- La3BiS2 (P-3m1): r²SCAN+SOC (remark: doubtful: it includes the strain energy of another functional's geometry) heat of formation -2.01 eV atom⁻¹
- trigonal Sn<sub>3</sub>S<sub>4</sub>Se<sub>2</sub> (P3m1): rVV10 heat of formation -0.41 eV atom⁻¹
- rhombohedral InGeTe (R-3m), sheet, 1-layer slab: rVV10 heat of formation -0.11 eV atom⁻¹
- tetragonal PtIr<sub>8</sub> (I4/mmm): MACE-MPA-0 (machine-learned potential) heat of formation 0.02 eV atom⁻¹